According to PBEsol ΔSCF on r2SCAN+rVV10 geometries, a surface Ru atom (bonded to 3 H and 9 Ru, and to C of the adsorbate; 0.4 Å above the adsorbate-free surface's top heavy atom) beside intact adsorbed CF2 on H-covered Ru(0001) (θ = 1 ML, fcc sites) (coverage = 0.99/nm2) (remark: its lab check passed, but had no case like this; at best metastable, as a reacted form is lower; a bond of the surface opens) has a binding energy of the Ru 3d5/2 photoemission line (zero at the Fermi level, calibrated using one measured line) of 280.03 eV and a XPS chemical shift of Ru 3d5/2 from the substrate component of 0.04 eV.